Formula & Space group & Case & Method & Result \\
\hline
La2CuO4 & Cmce & Cr substituting for Cu, 1 in 4 & DFT-PBEsol & density of states within about 0.4 eV of the Fermi level 0.128 states/eV per atom; spin polarisation near the Fermi level 31.91 %; net spin moment of the cell 3.008 μB; largest spin moment on one atom 2.326 μB \\
Na6CdGe2 & C2/m, #12 & - & SG4 & density of states within about 0.4 eV of the Fermi level 0.196 states/eV per atom \\
Sc6CoAg2 & Amm2, #38 & neutral missing Sc atom (site 4 of 4), 27-atom cell & HISS & density of states within about 0.4 eV of the Fermi level 0.833 states/eV per atom \\
V2CoAl & I4/mmm, #139 & neutral missing vanadium atom (next to 5 Al, 4 Co and 5 V), 32-atom cell & DFT-PBEsol & density of states within about 0.4 eV of the Fermi level 0.961 states/eV per atom; spin polarisation near the Fermi level 0.78 %; largest spin moment on one atom 0.415 μB \\